Simulation summary

rutile O<sub>2</sub>Ti, Al-Ga pair (Al<sub>Ti</sub>–Ga<sub>Ti</sub>) by HSE06 (remark: sensitive to the host's soft mode; shallow levels aren't counted) → most negative thermodynamically stable charge state -2 e
zinc-blende GaAs in F-43m, S on As's site next to Te on As's site by HSE06 (remark: the host may rearrange around S_As–Te_As(0); shallow levels aren't counted) → most negative thermodynamically stable charge state 0 e